Simulation summary

Compound; Space group; System; Functional; Remark; Result
zircon-type hafnium orthosilicate; -; cobalt dopant on a hafnium site (Co_Hf), M_tot = 3 μ_B at q = -2, M_tot = 2 μ_B at q = -3; DD-r²SCAN; such values missed their lab check; 0 K emission peak width (FWHM) for capture of a VBM hole by the -3 charge state 0.55 eV
α-aluminium oxide; R-3c; nickel dopant on an aluminum site (Ni_Al), M_tot = 2 μ_B at q = -1, M_tot = 1 μ_B at q = -2; DD-r²SCAN; such values missed their lab check; 0 K emission peak width (FWHM) for capture of a VBM hole by the -2 charge state 0.70 eV
hexagonal La2O3; P-3m1; Sb on La's site, net spin 0 μB at charge +2 and 1 μB at charge +1, in a metastable form at charge +2; DD-r²SCAN; "one charge is never the lowest (negative U); the host also self-traps holes; such values missed their lab check"; 0 K emission peak width (FWHM) for capture of a VBM hole by the +1 charge state 0.45 eV
diamond cubic Si; Fd-3m; Au on Si's site next to Sn on Si's site, net spin 2 μB at charge +1 and 1 μB at charge 0; HISS; "the spin is unsure; such values missed their lab check"; 0 K emission peak width (FWHM) for capture of a VBM hole by the 0 charge state 0.12 eV
gallium(III) arsenide; -; vacancy–silicon defect pair (V_Ga–Si_As), M_tot = 1 μ_B at q = -1, M_tot = 0 μ_B at q = -2; HISS; "one charge is never the lowest (negative U); such values missed their lab check"; "free-to-bound emission linewidth at 0 K (electron capture in charge state -1) 0.17 eV; 0 K emission peak width (FWHM) for capture of a VBM hole by the -2 charge state 0.08 eV"
4H-SiC; P63mc; Cl on C's site next to interstitial H, on the quasi-cubic site of C, net spin 1 μB at charge +1 and 0 μB at charge 0, in a metastable form at charge 0; DD-r²SCAN; "depends on the cell's size; such values missed their lab check"; 0 K emission peak width (FWHM) for capture of a VBM hole by the 0 charge state 0.48 eV
rutile titania; P42/mnm; gold dopant on a titanium site (Au_Ti), overall spin moment 1 μB when the defect charge is -2, 0 μB when it is -3, metastable arrangement when it is -2; HISS; "depends on the cell's size; the host also self-traps holes; a lower state was found; such values missed their lab check"; 0 K emission peak width (FWHM) for capture of a VBM hole by the -3 charge state 0.46 eV
antiferrodistortive strontium titanium oxide; -; silver dopant on a titanium site (Ag_Ti), M_tot = 1 μ_B at q = -2, M_tot = 0 μ_B at q = -3; r²SCAN; "depends on the cell's size; may include a distortion of the host itself; such values missed their lab check"; 0 K emission peak width (FWHM) for capture of a VBM hole by the -3 charge state 0.43 eV
cadmium(II) telluride; -; ruthenium dopant on a cadmium site (Ru_Cd), M_tot = 0 μ_B at q = +2, M_tot = 1 μ_B at q = +1; r²SCAN; such values missed their lab check; free-to-bound emission linewidth at 0 K (electron capture in charge state +2) 0.11 eV
alpha-beryllia; -; hydrogen in an interstitial position (H_i), M_tot = 1 μ_B at q = 0, M_tot = 0 μ_B at q = -1; r²SCAN; "one charge is never the lowest (negative U); such values missed their lab check"; "free-to-bound emission linewidth at 0 K (electron capture in charge state 0) 1.10 eV; 0 K emission peak width (FWHM) for capture of a VBM hole by the -1 charge state 1.01 eV"
aluminium nitride; -; hydrogen–calcium defect pair (H_i–Ca_Al), M_tot = 1 μ_B at q = -1, M_tot = 0 μ_B at q = -2; r²SCAN; "one charge is never the lowest (negative U); the pair isn't bound at some charges; such values missed their lab check"; "free-to-bound emission linewidth at 0 K (electron capture in charge state -1) 0.71 eV; 0 K emission peak width (FWHM) for capture of a VBM hole by the -2 charge state 0.56 eV"
monoclinic ZrO2; P21/c; C on O's site, on the O site with 3 Zr neighbours at a mean 2.09 Å, net spin 1 μB at charge +5 and 0 μB at charge +4, in a metastable form at charge +4; DD-r²SCAN; "it has rearranged away from the named sites; one charge is never the lowest (negative U); such values missed their lab check"; free-to-bound emission linewidth at 0 K (electron capture in charge state +5) 0.55 eV
hafnium zirconate; Pc; sulfur dopant on an oxygen site (S_O), O site, 2 Hf + 1 Zr neighbours at a mean 2.11 Å, net moment 1 μB at charge +1 and 0 μB at charge 0; HSE; "one charge is never the lowest (negative U); the host also self-traps holes; such values missed their lab check"; 0 K emission peak width (FWHM) for capture of a VBM hole by the 0 charge state 0.45 eV
bixbyite indium sesquioxide; -; carbon dopant on an oxygen site (C_O), overall spin moment 1 μB when the defect charge is +5, 0 μB when it is +4, metastable arrangement when it is +4; HSE; "it has rearranged away from the named sites; one charge is never the lowest (negative U); the same atoms are lower as another defect; an unsure charge correction; the host also self-traps holes; such values missed their lab check"; 0 K emission peak width (FWHM) for capture of a VBM hole by the +4 charge state 0.40 eV
β-trisilicon tetranitride; -; tantalum in an interstitial position (Ta_i), overall spin moment 1 μB when the defect charge is 0, 0 μB when it is -1, metastable arrangement when it is -1; HISS; "one charge is never the lowest (negative U); such values missed their lab check"; 0 K emission peak width (FWHM) for capture of a VBM hole by the -1 charge state 0.52 eV
gallium(III) phosphide; -; gallium interstitial (Ga_i), overall spin moment 1 μB when the defect charge is +2, 0 μB when it is +1, metastable arrangement when it is +1; DD-r²SCAN; such values missed their lab check; "free-to-bound emission linewidth at 0 K (electron capture in charge state +2) 0.14 eV; 0 K emission peak width (FWHM) for capture of a VBM hole by the +1 charge state 0.15 eV"